When scheelite-type BaWO4 is calculated with HSE06 hybrid DFT, the calculated E_gap is 6.32 eV.
We ran r2SCAN+rVV10 on AlSiO3 (P-31m) and found that its calculated E_gap is 5.83 eV.